Computed values

According to r2SCAN meta-GGA, SrMgPdGe2 (I-4m2) has a ρλ product along the least favorable axis of 20.0 ×10⁻¹⁶ Ω m².
At the r2SCAN+rVV10 shifted to the HSE06 gap level, VN3S2Cl2 (P-1) shows a calculated absorption onset relative to the band gap of 0.14 eV, an E_onset (direct absorption, α = 10/μm) of 1.91 eV, an α_dir(589 nm) of 13 per μm and a maximum theoretical PV efficiency for a 0.5-micrometer-thick absorber (direct absorption only) of 25.4 %.
According to r2SCAN meta-GGA, Cr2Ir3B5 (Imm2) has an elastic stiffness C11 of 485 GPa, an elastic stiffness C12 of 137 GPa, an elastic stiffness C13 of 108 GPa, an elastic stiffness C22 of 613 GPa, an elastic stiffness C23 of 193 GPa and an elastic stiffness C33 of 453 GPa.
According to r2SCAN meta-GGA, SrPtGaGe2 (I-4m2) has a d_NN(Ga–Ge) of 2.57 Å, a d_NN(Pt–Ge) of 2.57 Å and a d_NN(Sr–Ge) of 3.34 Å.